HSE06@PBE gives a two-dimensional (2D) nanosheet of GST124 (+1% uniaxial strain in its plane, at right angles to a shortest lattice vector, other dimensions held) (remark: doubtful) an E_vac − E_CBM of 4.12 eV.